DFT results

Within r²SCAN+rVV10, the reaction Si2H6(g) → Si2H5* + H* (dissociative adsorption) at the two atoms of one dimer (bare Ge and bare Ge) on clean Ge(001)-2×1 (2.56 nm² cell) is found to have a Si–Ge distance for the bond formed in the reaction, in the product of 2.38 Å and a H–Ge distance for the bond formed in the reaction, in the product of 1.54 Å.
Within r²SCAN+rVV10, the reaction Si3H8(g) + H* → SiH3* + Si2H6(g) (exchange with a surface group; the molecule's Si atom gives one of its own H atoms to the leaving group, and takes the surface's) at a surface Ge atom next to Si on hydrogen-terminated Si(001)-2×1 surface (2.36 nm² simulation cell) is found to have a Si–Ge distance for the bond formed in the reaction, in the product of 2.37 Å and a Si–H distance for the bond formed in the reaction, in the product of 1.49 Å.